DFT results

We ran r2SCAN+U on CeIn2GaBr6 (space group P21/c) and found that its avg. Bader charge (Ce) is 1.98 e, its avg. Bader charge (In) is 0.76 e, its avg. Bader charge (Ga) is 0.70 e and its avg. Bader charge (Br) is -0.70 e. We ran r2SCAN meta-GGA on Zr2Ru3Al (space group P4/mmm) and found that its avg. Bader charge (Zr) is 1.56 e, its avg. Bader charge (Ru) is -1.60 e and its avg. Bader charge (Al) is 1.69 e. When Np₂UTl₃S₆ (space group C2/m) is calculated with r2SCAN+rVV10, the avg. Bader charge (Tl) is 0.59 e, the avg. Bader charge (U) is 1.94 e, the avg. Bader charge (Np) is 1.84 e and the avg. Bader charge (S) is -1.23 e. We ran r2SCAN+rVV10 on Mn₅Te₈ (space group C2/m) and found that its avg. Bader charge (Mn) is 0.92 e and its avg. Bader charge (Te) is -0.57 e.